* second intermediate in the aqueous cleavage of the Si-O bond of Si(CH3)F2-OSiH3 (a cluster model of a low-k organosilicate) by HF with H3O⁺, 3 further explicit waters, etchant at 1 mol/L, its parts already together, associative path; at this point: adduct: B3LYP-D4/C-PCM Si-O distance (bond to the leaving group) 1.992 Å
* second intermediate in the aqueous cleavage of the Si-O bond of Si(OH)3-OH by H3PO4, no further explicit waters, etchant at 1 mol/L, associative path; at this point: adduct: B3LYP-D4/C-PCM Si-O distance (bond to the leaving group) 2.029 Å
* third transition state in the aqueous cleavage of the Si-O bond of Si-OH at a corner of the cage Si4O6, whose other corners bear H (a cluster model of SiO2) by water, 3 further explicit waters, in pure water, associative path; at this point: H transfer: B3LYP-D4/C-PCM Si-O distance (bond to the leaving group) 1.797 Å, magnitude of the imaginary frequency 437 cm-1
* second intermediate in the aqueous cleavage of the Si-O bond of SiF$_{3}$-OSi(OSiH$_{3}$)$_{3}$ (a cluster model of SiO$_{2}$) by water (helped by H$_{3}$PO$_{4}$), 3 further explicit waters, etchant at 1 mol/L, associative path; at this point: adduct: B3LYP-D4/C-PCM Si-O distance (bond to the leaving group) 1.655 Å
* the first intermediate in the aqueous cleavage of the Si-O bond of SiF3-OHf(OH)3 (a cluster model of a silicate of Hf) by HF, 3 further explicit waters, etchant at 1 mol/L, associative path; at this point: adduct: B3LYP-D4/C-PCM Si-O distance (bond to the leaving group) 1.620 Å
* first intermediate in the aqueous cleavage of the Si-O bond of Si(OH)3-OB(OH)3⁻ (a cluster model of borosilicate glass) by H2F3⁻, 3 further explicit waters, etchant at 1 mol/L, associative path; at this point: adduct: B3LYP-D4/C-PCM (remark: continuum solvation is poor at so high a charge) Si-O distance (bond to the leaving group) 1.655 Å, Si-F distance (new bond) 1.813 Å, angle between the new bond and the bond to the leaving group 88 degrees
* first transition state in the aqueous cleavage of the Si-O bond of Si(OH)3-OC2H5 (a cluster model of deposited SiO2) by OH⁻, 3 further explicit waters, etchant at 1 mol/L, associative path; at this point: Si-O forms: B3LYP-D4/C-PCM Si-O distance (bond to the leaving group) 1.673 Å, magnitude of the imaginary frequency 183 cm-1, Si-O distance (forming bond) 2.373 Å, angle between the forming bond and the bond to the leaving group 175 degrees
* third transition state of the Si-O bond rupture mechanism in the wet etching of SiO$_{2}$ by aqueous OH⁻ (cluster model SiF$_{3}$-OSi(OH)$_{3}$), 2 further explicit waters, etchant at 1 mol/L, associative path; at this point: Si-O breaks and 2 H transfers: B3LYP-D4/C-PCM Si-O distance (bond to the leaving group) 1.876 Å, magnitude of the imaginary frequency 586 cm-1
* intermediate of the gas-phase reaction Hf(CH3O)3Cp + cyclo[NHSiH2NHSiH2] → Hf(NHSiH2NHSiH2OCH3)(CH3O)2Cp, singlet, with both the old and the new bonds, off the path; second reactant: a molecular model of a silazane ring of two Si; surface modeled: silicon nitride: ωB97X-D3(BJ) Si-O distance (bond that the reaction forms) 1.74 Å, Si-O Mayer bond order (bond that the reaction forms) 0.79
* transition state 1 of aqueous Si-O bond cleavage in Si(OSiH$_{3}$)$_{3}$-OSiH$_{3}$, modelling SiO$_{2}$, by OH⁻ as the attacking anion with N(CH$_{3}$)$_{4}$⁺ as the cation, 3 further explicit waters, etchant at 1 mol/L, its parts already together, associative path; at this point: Si-O forms: B3LYP-D4/C-PCM Si-O distance (bond to the leaving group) 1.630 Å, magnitude of the imaginary frequency 158 cm-1, Si-O distance (forming bond) 2.431 Å, angle between the forming bond and the bond to the leaving group 82 degrees
* third transition state in the aqueous cleavage of the Si-O bond of Si(C6H5)(OH)2-OSiH3 (a cluster model of a low-k film or a silane's monolayer) by H3PO4, 3 further explicit waters, etchant at 1 mol/L, associative path; at this point: Si-O breaks: B3LYP-D4/C-PCM Si-O distance (bond to the leaving group) 2.293 Å, magnitude of the imaginary frequency 78 cm-1
* the first intermediate in the aqueous cleavage of the Si-O bond of SiF3-OAl(OH)2(H2O) (a cluster model of a silicate of Al) by acid hydrolysis with H3O⁺, 3 further explicit waters, etchant at 1 mol/L, associative path; at this point: adduct: B3LYP-D4/C-PCM Si-O distance (bond to the leaving group) 1.615 Å
* first intermediate in the aqueous cleavage of the Si-O bond of Si(OH)2F-OH by HF2⁻ with NH4⁺, 3 further explicit waters, etchant at 1 mol/L, its parts already together, associative path; at this point: adduct: B3LYP-D4/C-PCM Si-O distance (bond to the leaving group) 1.687 Å
* fifth transition state in the aqueous cleavage of the Si-O bond of SiF3-OAl(OH)3⁻ (a cluster model of a silicate of Al) by water (helped by H3PO4), 3 further explicit waters, etchant at 1 mol/L, associative path; at this point: Si-O breaks: B3LYP-D4/C-PCM (remark: the vibrations don't confirm a saddle) Si-O distance (bond to the leaving group) 3.258 Å, magnitude of the imaginary frequency 30 cm-1
* intermediate species in Si–O bond rupture through attack of OH⁻ on Si(OH)F$_{2}$-OSiH$_{3}$ (a molecular model of SiO$_{2}$) in aqueous medium, no further explicit waters, etchant at 1 mol/L, associative path; at this point: adduct: B3LYP-D4/C-PCM Si-O distance (bond to the leaving group) 1.674 Å
* third transition state for Si–O bond cleavage in SiF$_{3}$-OSi(OH)$_{3}$ (SiO$_{2}$ cluster model) by H$_{3}$PO$_{4}$ in water, 1 further explicit water, etchant at 1 mol/L, associative path; at this point: H transfer: B3LYP-D4/C-PCM Si-O distance (bond to the leaving group) 1.849 Å, magnitude of the imaginary frequency 607 cm-1
* third transition state in the aqueous cleavage of the Si-O bond of Si(NH2)(OH)2-OSiH3 (a cluster model of silicon oxynitride) by H3PO4 with H3O⁺, 3 further explicit waters, etchant at 1 mol/L, its parts already together, associative path; at this point: H transfer: B3LYP-D4/C-PCM Si-O distance (bond to the leaving group) 1.706 Å, magnitude of the imaginary frequency 270 cm-1
* gas-phase reaction SiBr$_{2}$(OCH$_{3}$)$_{2}$ + CH$_{3}$OH → SiBr(OCH$_{3}$)$_{3}$ + HBr: ωB97X-D3(BJ) Si-O distance (new bond in the first product) 1.62 Å, Si-O Mayer bond order (new bond in the first product) 1.26, Hirshfeld charge on the Si in the first product 0.50 e, H-Br distance (new bond in the second product) 1.42 Å, H-Br Mayer bond order (new bond in the second product) 0.99
* second intermediate in the aqueous cleavage of the Si-O bond of Si(OH)3-OB(OH)3⁻ (a cluster model of borosilicate glass) by HF with H3PO4, 3 further explicit waters, etchant at 1 mol/L, its parts already together, associative path; at this point: adduct: B3LYP-D4/C-PCM Si-O distance (bond to the leaving group) 1.920 Å, Si-F distance (new bond) 1.689 Å, angle between the new bond and the bond to the leaving group 177 degrees